| Formula | Space group | Method | Magnetic moment [μB per atom] |
|---|---|---|---|
| tetragonal Mg2SnSe4 | I-4, #82 | HSE06+D3 | 0.00 |